Within GGA-PBEsol, a (001) slab of PtAs$_{2}$ (C2/m) (t$_{film}$ = 11.0 Å) is found to have a mean density of states in a window of roughly ±0.2 eV centred on E$_{F}$ of 0.422 states/eV per atom.